V8Au (I4/mmm), (110) surface, 6.3 Å film; HSE06 (remark: doubtful: it includes the strain energy of another functional's geometry); surface energy: 3.3 J/m²
Pb4SSe2Te(0 0 1) (No. 12), film 21.3 angstroms in thickness; PET-MAD-S 1.6 (machine-learned potential); surface energy: 0.4 J/m²
CaLa2Zn(1 1 0) (No. 99), film 5.2 angstroms in thickness; r2SCAN; surface energy: 0.7 J/m²
Hf3IrAu2Al3 (P-62m), (10-10) surface, 11.6 Å film; PBEsol; surface energy: 2.1 J/m²